Computed values

1. BaSr2NiO4 in C2/c: r2SCAN+rVV10 volume 16.2 Å³ per atom
2. Ta2PtGa3 in R-3m: PBEsol volume 15.2 Å³ per atom